Calculated properties

We ran rev-vdW-DF2 on MgSnS2 (P4mm) and found that its calculated minimum direct energy gap is 1.186 eV.
When Na2Zn2O3 (#96) (+1% biaxial strain parallel to (100)) is calculated with DFT-LDA, the reciprocal of the direction-averaged inverse hole effective mass is 0.828 m₀.
We ran PET-OMat-S (machine-learned potential) on MoRuN2 (#194) and found that its formation energy per atom is -0.01 eV per atom.
When LaGdCuO4 (#107) (+1.5% (001) biaxial strain, out-of-plane dimension fixed) is calculated with DFT (PBE), the highest spin moment of any atom is 6.770 μB, the E(ε) − E(0) is 6.591 meV atom⁻¹ and the average of the two in-plane principal stresses (tension taken as positive) is 5.286 GPa.
When LiFeSb (#129) is calculated with SevenNet-0 (machine-learned potential), the C44 is 12.89 GPa, the ν (Hill average) is 0.343, the polycrystalline longitudinal elastic wave velocity vl is 3.968 km s⁻¹, the S-wave velocity of the polycrystalline material is 1.940 km s⁻¹ and the Debye temperature from elastic wave velocities is 253.9 K.
We ran PW91 on HfTi3O8 (#71) and found that its calculated energy gap is 1.96 eV.
When FeCoPtPd (#47) is calculated with DFT (PBEsol), the near-Fermi-level density of states (DOS, window half-width ≈ 0.2 eV) is 0.766 states/eV per atom, the mean magnitude of the group velocity on the Fermi surface is 3.736 10⁵ m/s, the spin polarisation in the vicinity of the Fermi level is -49.41 % and the highest spin moment of any atom is 2.984 μB.
We ran DFT (PBEsol) on In4GaAlN6 (#8) and found that its mean bond length between the N site and its 4 nearest neighbours is 2.083 Å.
When Na2PrTe2F (#65) is calculated with DFT (PBE), the ρ is 4.012 g/cm3, the average nearest-neighbor distance ⟨dNN⟩ is 2.820 Å, the lattice parameter along the a axis is 8.377 Å, the b-axis length is 9.722 Å, the unit-cell edge length c is 4.686 Å and the mean bond length between the Pr site and its 2 nearest neighbours is 2.343 Å.
When ZrAl (#123) is calculated with PET-MAD-S 1.6 (machine-learned potential), the softest optical mode frequency at q = 0 (negative if unstable) is 257.0 cm⁻¹.
We ran DFT (PBEsol) on K3Ta2NbO9 (#123) and found that its formation energy per atom is -2.68 eV per atom.
We ran DFT-LDA on sodium ferrite (#166) (FM state) (remark: doubtful) and found that its near-Fermi-level density of states (DOS, window half-width ≈ 0.4 eV) is 0.622 states/eV per atom and its spin polarisation in the vicinity of the Fermi level is -95.36 %.
We ran r2SCAN meta-GGA on BaYNiO4 (Pnma) and found that its total magnetic moment per atom is 0.14 Bohr magnetons per atom.
We ran DFT-LDA on InB3N4 (Pmm2) and found that its near-Fermi-level density of states (DOS, window half-width ≈ 0.2 eV) is 0.123 states/eV per atom.
We ran DFT (PBE) on InBiS2 (#156) (under an applied pressure of 6 GPa) and found that its near-Fermi-level density of states (DOS, window half-width ≈ 0.2 eV) is 0.238 states/eV per atom and its mean magnitude of the group velocity on the Fermi surface is 7.000 10⁵ m/s.
We ran PET-MAD-S 1.6 (machine-learned potential) on Sn5Se2Te3 (#166) (under uniaxial strain of -1.2% in the [0001] direction) and found that its V/N is 30.3 Å³/atom.